DFT results

When Cu on the B site in cubic boron phosphide (defect charge -2, concentration 1e20 cm⁻³, carrier-phonon scattering not included) is calculated with r²SCAN + T-matrix and Boltzmann transport (remark: this method missed its lab check on dopants that give free carriers), the mean defect-induced phonon scattering rate at 1.5 THz is 0.16 ns⁻¹, the mean defect-induced phonon scattering rate at 2 THz is 0.60 ns⁻¹, the mean defect-induced phonon scattering rate at 3 THz is 5.6 ns⁻¹, the mean defect-induced phonon scattering rate at 4 THz is 83 ns⁻¹, the mean defect-induced phonon scattering rate at 6 THz is 100 ns⁻¹ and the mean defect-induced phonon scattering rate at 8 THz is 110 ns⁻¹.
We ran HSE06 (partly with r²SCAN force constants) + T-matrix and Boltzmann transport on C$_{i}$ in β-Ga$_2$O$_3$ (N$_{defect}$ = 1e20 cm^-3, charge state +4, free-carrier scattering omitted) (remark: the same calculation in r2SCAN missed its lab check on dopants that give free carriers; the defect's scattering is probably a little low; rough, as a distortion around the defect is nearly unstable) and found that its mean defect-induced phonon scattering rate at 1.5 THz is 78 ns⁻¹, its mean defect-induced phonon scattering rate at 2 THz is 160 ns⁻¹, its mean defect-induced phonon scattering rate at 3 THz is 250 ns⁻¹, its mean defect-induced phonon scattering rate at 4 THz is 220 ns⁻¹ and its mean defect-induced phonon scattering rate at 6 THz is 210 ns⁻¹.